HSE06+D3(BJ) gives orthorhombic Hg4Br3Cl3I2 (Fmm2) a mean electron mass of 0.26 electron masses.
GGA-PBEsol predicts that tetragonal AgBa2 (I4/mmm) has a resistivity times mean free path, ρλ (mean over directions) of 19.58 10⁻¹⁶ Ω m², a resistivity times mean free path, ρλ (in the basal plane) of 17.80 10⁻¹⁶ Ω m², a resistivity times mean free path, ρλ (along c) of 24.46 10⁻¹⁶ Ω m², a Poisson's ratio (Hill average) of 0.252, a longitudinal speed of sound in a polycrystal of 2.435 km/s and a transverse speed of sound in a polycrystal of 1.403 km/s.
GGA-PBEsol predicts that rhombohedral Ba2RbO6At (R-3) has a lowest optical phonon at the zone centre (negative if imaginary) of 70.41 cm⁻¹, a mean electronic relative permittivity of 3.855, a long-wavelength refractive index (mean over directions) of 1.964 and a birefringence (extraordinary less ordinary index) of -0.002.
HSE06 predicts that monoclinic InTlRb2Br4 (P2/m) has a calculated smallest direct gap of 3.566 eV.
LDA predicts that BaRhO2 (Cmcm) (remark: doubtful: it includes the strain energy of another functional's geometry) has an energy of formation of -2.01 eV per atom.
LAK predicts that tetragonal Al3Co2Ru (P4/mmm) has a volume of 12.3 Å³ per atom.
r²SCAN gives rhombohedral RhAgS2 (R-3m) a mean electron mass of 0.30 electron masses.
HSEsol gives monoclinic CdMg3SSeTe2 (Cm) a calculated band gap of 2.26 eV.
GGA-PBEsol predicts that orthorhombic AlZnMoTi (Pmmm) has a volume of 14.7 Å³ per atom.
optB86b-vdW gives AlInTe2 (I222) (remark: doubtful: it includes the strain energy of another functional's geometry) an energy of mixing from InTe and AlTe in the I4/mcm structure of 9.965 meV/atom.
PET-OMAD-S (machine-learned potential) predicts that Rh4Bi4Se3S (R3) (-0.8% uniaxial strain along [11-20]) has a volume of 20.2 Å³ per atom.
r²SCAN gives orthorhombic SnIn2Sr3Ge (Imm2) an energy of formation of -0.66 eV per atom.
PET-MAD-S 1.6 (machine-learned potential) gives LaHS2 (P21/m) (-3% uniaxial strain along [100]) an energy relative to the unstrained cell of 3.576 meV/atom and a uniaxial stress, positive in tension of -1.678 GPa.
r2SCAN+D3(BJ)-ATM predicts that CsClF6 (R-3) (+1.6% biaxial strain in the (0001) plane) has a static permittivity of 8.5.
HSE06 gives Hf2Pd (I4/mmm) a density of states within about 0.2 eV of the Fermi level of 0.522 states/eV per atom and a mean Fermi velocity of 5.668 10⁵ m/s.
PET-OMat-S+D3(BJ) (machine-learned potential) predicts that monoclinic Mo2WS2Se4 (Cm) has a lowest optical phonon at the zone centre (negative if imaginary) of 93.69 cm⁻¹.
GGA-PBEsol predicts that rhombohedral V2SrBa2O8 (R-3m) has an elastic constant C33 of 178.3 GPa, an elastic constant C44 of 31.78 GPa, a highest zone-centre vibration of the computed cell of 890.7 cm⁻¹, a Poisson's ratio (Hill average) of 0.323, a longitudinal speed of sound in a polycrystal of 5.001 km/s and a transverse speed of sound in a polycrystal of 2.556 km/s.
HSE06 predicts that rhombohedral Al2YSc2N5 (R3m) has a volume of 10.7 Å³ per atom.
LDA predicts that D022 TiAl3 (I4/mmm) has a density of states within about 0.4 eV of the Fermi level of 0.451 states/eV per atom.
PET-OMAD-S (machine-learned potential) predicts that tetragonal GaCu2Zr (P4/mmm) has a lowest optical phonon at the zone centre (negative if imaginary) of 86.60 cm⁻¹.
PET-OMat-S (machine-learned potential) gives MgTaN2 (R-3m) a lowest optical phonon at the zone centre (negative if imaginary) of 197.7 cm⁻¹.
r2SCAN+rVV10 predicts that Ba2Cu2Cd2S5 (C2/m) (+1% uniaxial strain along [001]) has an energy relative to the unstrained cell of 0.468 meV/atom and a uniaxial stress, positive in tension of 0.648 GPa.
HSE06 gives RbNaPdC2 (P3m1) an energy of formation of 0.01 eV per atom.
LDA predicts that cubic Ni5V (F-43m) has a calculated band gap of 0.00 eV.